Simulation summary

Calculations on AcBa2I2LaO4 (space group Cm, No. 8) with MS0 (remark: doubtful: it includes the strain energy of another functional's geometry) yield an energy relative to the Amm2 ordering with 53% unlike pairs of -6.755 meV per atom. Calculations on Ag2GeSTe2 (space group Cmc21, No. 36) (uniaxial strain ∥ [100]: +0.8%) with r2SCAN meta-GGA yield a V/N of 28 Å³ per atom. With mBEEF, we obtain for Mg2MnZr2 (space group I4/mmm, No. 139) (uniaxial strain ∥ [110]: -2%) a mean density of states in a window of roughly ±0.2 eV centred on EF of 0.713 states/eV per atom. With DFT (PBEsol), we obtain for Co2Cu2Ti3 (space group I4/mmm, No. 139) a near-EF spin polarization of -30.64 % and a largest local spin magnetic moment μ_spin of 0.478 μB. Calculations on C4H8N12S6 (space group P21/c, No. 14) with HSEsol+SOC yield a calculated band gap Eg of 1.1 eV. Calculations on HfSb (space group Fm-3m, No. 225) with BEEF-vdW yield a mean density of states in a window of roughly ±0.2 eV centred on EF of 0.607 states/eV per atom and a ⟨vF⟩ of 6.680 10⁵ m/s. With MACE-MPA-0 (machine-learned potential), we obtain for CuGe2InO6 (space group R3, No. 146) (remark: without LO-TO splitting) a highest Γ-point phonon frequency of 603 1/cm. With SevenNet-l3i5 (machine-learned potential), we obtain for BaCaO6Sn2 (space group Amm2, No. 38) a V/N of 14 Å³ per atom. Calculations on Mg2Hf2Nb (space group I4/mmm) with SCAN yield a mean density of states in a window of roughly ±0.2 eV centred on EF of 0.687 states/eV per atom. With r2SCAN+D3(BJ), we obtain for C17H10N5O8Te4 (space group P-1, No. 2) a frequency of the lowest Γ-point optical mode (negative values denote imaginary frequencies) of 20.54 1/cm. With r2SCAN+D3(BJ), we obtain for Se5Te3W4 (space group Cm, No. 8) (uniaxial strain ∥ [010]: +2.4%) a lattice constant a of 27.65 Å, a lattice constant b of 3.466 Å, a unit-cell edge length c of 5.818 Å, a calculated density of 9.179 g/cm^3, a nearest-neighbor distance averaged over all atoms of 2.572 Å and a minimum first-shell distance around Te of 2.706 Å. Calculations on Ba3SiO (space group Imma) with r2SCAN meta-GGA (remark: doubtful: the gap is so narrow that the bands may be inverted) yield a reciprocal of the direction-averaged inverse hole effective mass of 0.207 m_0. With DFT (PBEsol), we obtain for Ag8Ga (space group I4/mmm, No. 139) a G_Hill of 28.82 GPa, a Young's modulus E in the Hill approximation of 79.85 GPa, a C11 of 173.7 GPa, a C12 of 71.96 GPa, a C13 of 104.2 GPa and a C33 of 138.1 GPa. With optB86b-vdW, we obtain for Al5Co2Cu2Ni (space group Cm, No. 8) (remark: doubtful: it includes the strain energy of another functional's geometry) an E_form of -0.4 eV/atom. With r2SCAN+rVV10, we obtain for Hf3Ir2Ti3 (space group R32, No. 155) a mean density of states in a window of roughly ±0.2 eV centred on EF of 1.120 states/eV per atom. With SevenNet-0 (machine-learned potential), we obtain for GaRu4Y4 (space group C2/m, No. 12) an E_form of -0.5 eV/atom.